Simulation summary

r2SCAN meta-GGA gives monoclinic TlScCl$_2$F$_4$ [C2/m] a density ρ of 4.579 g/cm^3, an average distance from each atom to its closest neighbor of 2.136 Å, a lattice constant b of 6.448 Å, a β (conventional cell) of 119.4 ° and an average nearest-neighbor distance at the 4-coordinate Sc site of 1.988 Å.

DFT (PBEsol) predicts that rhombohedral SrAlInSnO$_6$ [R3] has a static dielectric constant ε$_0$ of 10.

r²SCAN+D3(BJ) predicts that tetragonal Mg$_2$CdZnSe$_4$ [P$\bar{4}$m2] (-1% biaxial strain in the (110) plane) has an average ε$_∞$ of 5.212 and a long-wavelength refractive index n$_∞$ averaged over polarisation directions of 2.283.

rev-vdW-DF2 gives L12 FePd$_3$ [Pm$\bar{3}$m] a frequency of the lowest Γ-point optical mode (negative values denote imaginary frequencies) of 128.7 cm^-1.

r2SCAN meta-GGA gives tetragonal AgZn$_2$BO$_4$ [I$\bar{4}$2m] a hole effective mass (harmonic mean over directions) of 1.445 mₑ.

HISS predicts that rhombohedral Hf$_3$N [R$\bar{3}$c] has a density of states N(E) averaged over approximately E$_F$ ± 0.2 eV of 0.476 states/eV per atom.

PBEsol+D3(BJ) predicts that orthorhombic RbNa$_2$P [Pmmn] has a VRH shear modulus G of 9.06 GPa, a VRH Young's modulus of 23.04 GPa, a Poisson's ratio (Hill) of 0.271, a v$_L$ (polycrystal) of 3.411 km/s and a v$_t$ (polycrystal) of 1.911 km/s.

optB88-vdW predicts that tetragonal Cs$_2$SeI$_4$ [I4/mmm] (+2.4% biaxial strain in the (001) plane, other dimensions held) has an E$_{strain}$ of 3.933 meV atom⁻¹ and an average in-plane stress (tensile positive) of 0.489 GPa.

DFT (PBEsol) gives IrCuAl4 [R-3m] a frequency of the lowest Γ-point optical mode (negative values denote imaginary frequencies) of 92.61 cm^-1, a basal-plane resistivity due to electron-phonon scattering at 300 K of 7.876 μΩ-cm, a ρ$_c$ (phonon-limited, 300 K) of 11.21 μΩ-cm, an electron-phonon coupling constant λ of 0.326 and a 300 K electron mean free path of 13.73 nm.

r2SCAN meta-GGA gives tetragonal BaLa$_2$ZnS$_5$ [I4/mcm] a heat of formation of -2.2 eV/atom.

DFT (PBEsol) gives In4GaAsSb4 [R3m] (at 6 GPa) a density of states N(E) averaged over approximately E$_F$ ± 0.2 eV of 0.036 states/eV per atom.

optB88-vdW gives triclinic ZnAlCl$_4$ [P$\bar{1}$] a m$_e$* of 0.70 mₑ.

DFT (PBEsol) gives monoclinic PbCd$_2$Se$_2$S [Cm] an average ε$_∞$ of 7.330 and a long-wavelength refractive index n$_∞$ averaged over polarisation directions of 2.707.

DFT (PBEsol) gives monoclinic ordered Ge$_{0.75}$Si$_{0.25}$C [Pm] a frequency of the lowest Γ-point optical mode (negative values denote imaginary frequencies) of 110.9 cm^-1.

r²SCANh predicts that trigonal Ga$_3$BN$_3$P [P3m1] has a computed band gap E$_g$ of 1.3 eV.

HSE06 hybrid DFT predicts that TiOs2Pb [Fm-3m] has a bulk modulus K of 247 GPa.

DFT-LDA gives orthorhombic NbCo$_2$Cu [Immm] a density of states N(E) averaged over approximately E$_F$ ± 0.4 eV of 0.596 states/eV per atom.

DFT (PBEsol) predicts that tetragonal SrGaAlS$_4$ [P4/nbm] has a Debye temperature (elastic) of 315.6 K.

r²SCAN+rVV10 gives monoclinic Hf$_2$SnS$_4$Se$_2$ [Cm] an atomic volume of 24 Å³ per atom.

DFT (PBEsol) predicts that orthorhombic La$_2$In$_3$Ge [Pmm2] (remark: doubtful) has a density of states N(E) averaged over approximately E$_F$ ± 0.2 eV of 0.518 states/eV per atom.

TPSS gives Ni2In-type CaH2 [P63/mmc] (started as Cmcm) a heat of formation of -0.6 eV/atom. When CaH2 (Pnma) is measured, the formation enthalpy is -192.5 kJ/mol (298 K).

DFT (PBEsol) gives tetragonal LiK$_2$AgO$_2$ [I4/mmm] a hole effective mass (harmonic mean over directions) of 1.927 mₑ, a VRH shear modulus G of 20.91 GPa, a VRH Young's modulus of 53.10 GPa, an elastic constant C$_{11}$ of 61.97 GPa and an elastic constant C$_{12}$ of 13.09 GPa.

PET-MAD-S 1.6 (machine-learned potential) gives KRhS2 [R-3m] an elastic constant C$_{44}$ of 46.12 GPa, a Poisson's ratio (Hill) of 0.243, a v$_L$ (polycrystal) of 5.538 km/s, a v$_t$ (polycrystal) of 3.228 km/s and a Debye temperature (elastic) of 393.2 K.

DFT (PBEsol) gives tetragonal AgPN$_2$ [I$\bar{4}$2d] an average ε$_∞$ of 6.210, a long-wavelength refractive index n$_∞$ averaged over polarisation directions of 2.492 and a refractive index difference n$_e$ − n$_o$ of -0.069.